Computed values

formula & symmetry & method & heat of formation [eV per atom] \\
\hline
Br5 In3 Tl2 & C2/m & r²SCAN+rVV10 & -0.77 \\
Al2 Sc1 Zr1 & Cmmm & r²SCAN & -0.47 \\
Gd1 Te2 Tl1 & R$\bar{3}$m & r²SCAN+rVV10 & -1.22 \\
Ag1 Cl8 Ga2 In1 & P$\bar{3}$ & r²SCAN+rVV10 & -1.24 \\
AuGeS & Amm2 & r²SCAN & -0.11 \\
C16H14O5 & P21 & r²SCAN+rVV10 & -0.29 \\
Ag1 Al1 F6 Li2 & R3 & r²SCAN & -3.03 \\
Ge1 Pd4 Si3 Sr2 & P$\bar{4}$m2 & r²SCAN & -0.72 \\